Computed values

Ba3HfPb2O9 in P4/mmm, neutral O vacancy (site 4 of 4), 30-atom cell, from the pure elements; DFT (r2SCAN) (remark: doubtful: two programs disagree under PBEsol); formation enthalpy: 4.32 eV
R8 elemental silicon in R-3, neutral single vacancy (site 2 of 2), 32-atom supercell, referenced to the pure elements; DFT (r2SCAN) (remark: doubtful: it includes the strain energy of another functional's geometry); formation enthalpy: 2.84 eV
InBAl2Sb4 in Pmm2, neutral Sb on the Al site, 32-atom supercell, referenced to the pure elements; MACE-MPA-0 (machine-learned potential); formation enthalpy: 0.88 eV
Sb6SSe4Te4 in Cm, neutral Se-site vacancy (3-fold site), 30-atom supercell, referenced to the pure elements; r2SCAN+D4 (remark: doubtful: it includes the strain energy of another functional's geometry); formation enthalpy: 1.47 eV
ordered Sn1.5Ge1.5N4 in Pm, neutral N-site vacancy (site 5 of 8), 28-atom supercell, referenced to the pure elements; DFT (PBE); formation enthalpy: 1.90 eV
GeSi3O8 in P2/m, neutral Si vacancy (site 1 of 2), 48-atom cell, from the pure elements; TPSS (remark: doubtful: it includes the strain energy of another functional's geometry); formation enthalpy: 14.46 eV
SnGe3Si8 in P3m1, neutral Si-site vacancy (site 5 of 8), 36-atom supercell, referenced to the pure elements; PET-OMat-S (machine-learned potential); formation enthalpy: 2.72 eV
Ge2SiN4 in I-42d, neutral Ge on the Si site, 28-atom supercell, referenced to the pure elements; PBE+D3(BJ) (remark: doubtful: it includes the strain energy of another functional's geometry); formation enthalpy: 2.58 eV